Relaxed structures from a DFT study of the reaction B2H6 → H* + B2H5* (dissociative adsorption) on bare Ta(110)

They can include metastable forms and reference structures, such as a clean host or a free molecule. Learned potentials proposed many of the starting structures, and made any amorphous part.

A slab (B2H6Ta64), relaxed in r2SCAN+rVV10 with the first 32 atoms held:
72
Lattice="11.4097 0 0 -3.8032 10.7572 0 0 0 25" pbc="T T F"
Ta 0.951 1.345 6
Ta 3.803 1.345 6
Ta 6.656 1.345 6
Ta 9.508 1.345 6
Ta 0 4.034 6
Ta 2.852 4.034 6
Ta 5.705 4.034 6
Ta 8.557 4.034 6
Ta -0.951 6.723 6
Ta 1.902 6.723 6
Ta 4.754 6.723 6
Ta 7.606 6.723 6
Ta -1.902 9.412 6
Ta 0.951 9.412 6
Ta 3.803 9.412 6
Ta 6.656 9.412 6
Ta 0 0 8.329
Ta 2.852 0 8.329
Ta 5.705 0 8.329
Ta 8.557 0 8.329
Ta -0.951 2.689 8.329
Ta 1.902 2.689 8.329
Ta 4.754 2.689 8.329
Ta 7.606 2.689 8.329
Ta -1.902 5.379 8.329
Ta 0.951 5.379 8.329
Ta 3.803 5.379 8.329
Ta 6.656 5.379 8.329
Ta -2.852 8.068 8.329
Ta 0 8.068 8.329
Ta 2.852 8.068 8.329
Ta 5.705 8.068 8.329
Ta 0.942 1.341 10.631
Ta 3.8 1.336 10.632
Ta 6.655 1.341 10.643
Ta 2.844 4.007 10.612
Ta -1.897 9.419 10.616
Ta 0.953 9.418 10.648
Ta 3.81 9.418 10.631
Ta 6.664 9.42 10.621
Ta 9.501 1.348 10.65
Ta -0.008 4.039 10.657
Ta 5.705 4.036 10.676
Ta 8.551 4.03 10.664
Ta -0.953 6.726 10.66
Ta 1.898 6.719 10.675
Ta 4.753 6.732 10.66
Ta 7.604 6.713 10.667
Ta 2.823 0.002 12.871
Ta 5.675 0.029 12.909
Ta 11.384 0.008 12.886
Ta 4.792 2.627 12.87
Ta -0.934 2.673 12.9
Ta 1.908 2.651 12.863
Ta 7.625 2.656 12.901
Ta -1.857 5.336 12.882
Ta 3.766 5.289 12.893
Ta 0.934 5.404 12.947
Ta -2.831 8.062 12.858
Ta -0.033 8.109 12.894
Ta 5.735 8.105 12.94
Ta 4.715 10.747 12.895
Ta 2.771 8.119 12.956
Ta 6.614 5.371 13.084
H 7.238 7.128 13.895
B 4.992 6.507 14.587
H 2.657 5.379 14.734
B 3.227 6.521 14.714
H 5.312 7.71 14.837
H 2.63 7.549 15.044
H 5.813 5.672 15.061
H 4.133 6.467 15.682

A slab (B2H6Ta64), relaxed in r2SCAN+rVV10 with the first 32 atoms held:
72
Lattice="11.4097 0 0 -3.8032 10.7572 0 0 0 25" pbc="T T F"
Ta 0.951 1.345 6
Ta 3.803 1.345 6
Ta 6.656 1.345 6
Ta 9.508 1.345 6
Ta 0 4.034 6
Ta 2.852 4.034 6
Ta 5.705 4.034 6
Ta 8.557 4.034 6
Ta -0.951 6.723 6
Ta 1.902 6.723 6
Ta 4.754 6.723 6
Ta 7.606 6.723 6
Ta -1.902 9.412 6
Ta 0.951 9.412 6
Ta 3.803 9.412 6
Ta 6.656 9.412 6
Ta 0 0 8.329
Ta 2.852 0 8.329
Ta 5.705 0 8.329
Ta 8.557 0 8.329
Ta -0.951 2.689 8.329
Ta 1.902 2.689 8.329
Ta 4.754 2.689 8.329
Ta 7.606 2.689 8.329
Ta -1.902 5.379 8.329
Ta 0.951 5.379 8.329
Ta 3.803 5.379 8.329
Ta 6.656 5.379 8.329
Ta -2.852 8.068 8.329
Ta 0 8.068 8.329
Ta 2.852 8.068 8.329
Ta 5.705 8.068 8.329
Ta 0.948 1.347 10.637
Ta 3.803 1.346 10.648
Ta 6.657 1.337 10.65
Ta 9.508 1.339 10.643
Ta 0.001 4.028 10.629
Ta 8.563 4.029 10.65
Ta -1.904 9.419 10.645
Ta 6.658 9.429 10.615
Ta 2.855 4.035 10.653
Ta 5.714 4.03 10.657
Ta -0.955 6.723 10.656
Ta 1.897 6.724 10.651
Ta 4.75 6.718 10.668
Ta 7.604 6.726 10.658
Ta 0.947 9.413 10.656
Ta 3.804 9.41 10.663
Ta 2.838 0.031 12.889
Ta 8.536 0.001 12.895
Ta -0.941 2.697 12.876
Ta 1.902 2.681 12.88
Ta 4.766 2.683 12.887
Ta 7.624 2.655 12.887
Ta 6.728 5.339 12.891
Ta -1.881 5.366 12.899
Ta 0.926 5.385 12.885
Ta 3.834 5.379 12.931
Ta -2.841 8.062 12.885
Ta -0.063 8.104 12.892
Ta 5.729 8.097 12.941
Ta 7.585 10.747 12.874
Ta 1.883 10.751 12.89
Ta 2.845 8.027 12.957
H 2.346 6.302 13.913
B 4.525 7.153 14.671
H 5.682 7.608 14.879
H 4.542 5.923 15.277
H 3.752 7.688 15.64
B 3.985 6.57 16.288
H 2.911 6.078 16.428
H 4.766 6.708 17.173

A slab (B2H6Ta64), relaxed in r2SCAN+rVV10 with the first 32 atoms held:
72
Lattice="11.4097 0 0 -3.8032 10.7572 0 0 0 25" pbc="T T F"
Ta 0.951 1.345 6
Ta 3.803 1.345 6
Ta 6.656 1.345 6
Ta 9.508 1.345 6
Ta 0 4.034 6
Ta 2.852 4.034 6
Ta 5.705 4.034 6
Ta 8.557 4.034 6
Ta -0.951 6.723 6
Ta 1.902 6.723 6
Ta 4.754 6.723 6
Ta 7.606 6.723 6
Ta -1.902 9.412 6
Ta 0.951 9.412 6
Ta 3.803 9.412 6
Ta 6.656 9.412 6
Ta 0 0 8.329
Ta 2.852 0 8.329
Ta 5.705 0 8.329
Ta 8.557 0 8.329
Ta -0.951 2.689 8.329
Ta 1.902 2.689 8.329
Ta 4.754 2.689 8.329
Ta 7.606 2.689 8.329
Ta -1.902 5.379 8.329
Ta 0.951 5.379 8.329
Ta 3.803 5.379 8.329
Ta 6.656 5.379 8.329
Ta -2.852 8.068 8.329
Ta 0 8.068 8.329
Ta 2.852 8.068 8.329
Ta 5.705 8.068 8.329
Ta 0.946 1.348 10.639
Ta 6.662 1.341 10.644
Ta 9.511 1.343 10.646
Ta 3.8 1.353 10.646
Ta 0.002 4.032 10.638
Ta 2.854 4.037 10.649
Ta 5.71 4.021 10.639
Ta 8.567 4.025 10.646
Ta -1.914 9.418 10.645
Ta 6.652 9.419 10.632
Ta -0.956 6.72 10.656
Ta 1.893 6.728 10.661
Ta 4.753 6.719 10.673
Ta 7.609 6.726 10.653
Ta 0.945 9.419 10.658
Ta 3.801 9.412 10.654
Ta 2.833 0.035 12.883
Ta 5.685 0.035 12.893
Ta 8.53 0.002 12.879
Ta -0.93 2.697 12.883
Ta 1.907 2.687 12.877
Ta 4.781 2.677 12.892
Ta 7.644 2.652 12.899
Ta -1.869 5.349 12.891
Ta 6.681 5.347 12.882
Ta 0.956 5.397 12.911
Ta 3.83 5.387 12.919
Ta -0.081 8.105 12.879
Ta 2.771 8.09 12.908
Ta 8.54 8.052 12.893
Ta 7.583 10.744 12.876
Ta 5.709 8.067 12.981
H 2.414 6.362 13.952
B 5.377 6.478 14.675
H 5.426 7.707 14.934
H 4.299 6.047 15.378
H 6.252 5.893 15.517
B 5.194 5.687 16.278
H 5.101 4.503 16.351
H 5.17 6.408 17.224

A slab (B2H6Ta64), relaxed in r2SCAN+rVV10 with the first 32 atoms held:
72
Lattice="11.4097 0 0 -3.8032 10.7572 0 0 0 25" pbc="T T F"
Ta 0.951 1.345 6
Ta 3.803 1.345 6
Ta 6.656 1.345 6
Ta 9.508 1.345 6
Ta 0 4.034 6
Ta 2.852 4.034 6
Ta 5.705 4.034 6
Ta 8.557 4.034 6
Ta -0.951 6.723 6
Ta 1.902 6.723 6
Ta 4.754 6.723 6
Ta 7.606 6.723 6
Ta -1.902 9.412 6
Ta 0.951 9.412 6
Ta 3.803 9.412 6
Ta 6.656 9.412 6
Ta 0 0 8.329
Ta 2.852 0 8.329
Ta 5.705 0 8.329
Ta 8.557 0 8.329
Ta -0.951 2.689 8.329
Ta 1.902 2.689 8.329
Ta 4.754 2.689 8.329
Ta 7.606 2.689 8.329
Ta -1.902 5.379 8.329
Ta 0.951 5.379 8.329
Ta 3.803 5.379 8.329
Ta 6.656 5.379 8.329
Ta -2.852 8.068 8.329
Ta 0 8.068 8.329
Ta 2.852 8.068 8.329
Ta 5.705 8.068 8.329
Ta 0.946 1.342 10.643
Ta 3.806 1.333 10.649
Ta 6.657 1.339 10.644
Ta 9.502 1.344 10.638
Ta 0 4.027 10.645
Ta 8.569 4.037 10.645
Ta 7.601 6.73 10.648
Ta -1.908 9.417 10.647
Ta 3.806 9.425 10.626
Ta 6.648 9.42 10.645
Ta 2.863 4.029 10.657
Ta 5.718 4.03 10.652
Ta -0.949 6.714 10.654
Ta 1.901 6.722 10.675
Ta 4.752 6.726 10.658
Ta 0.956 9.409 10.655
Ta 2.822 0.008 12.888
Ta 11.375 0.026 12.896
Ta -0.951 2.696 12.878
Ta 1.915 2.654 12.879
Ta 4.777 2.654 12.884
Ta 7.622 2.696 12.877
Ta 1.002 5.337 12.908
Ta 3.882 5.345 12.881
Ta -1.889 5.408 12.924
Ta 6.695 5.372 12.892
Ta 0.008 8.02 12.941
Ta 5.699 8.077 12.891
Ta 8.514 8.107 12.879
Ta 1.884 10.746 12.89
Ta 4.729 10.752 12.883
Ta 2.856 8.079 12.975
H -1.52 7.14 13.956
B 1.556 7.093 14.638
H 2.713 7.524 14.901
H 1.573 5.808 15.159
H 0.794 7.554 15.652
H -0.152 5.908 16.216
B 0.946 6.364 16.185
H 1.683 6.373 17.119
